formula	space group	system	theory	remark	result
SrCdSn2P4	I-4	-	PBEsol	-	lowest zone-center optical phonon frequency (negative if imaginary) 46.43 cm⁻¹
Ag3SbO4	P-43n	+2% uniaxial strain along [110], other dimensions held	HSE12	doubtful	computed E_g 1.26 eV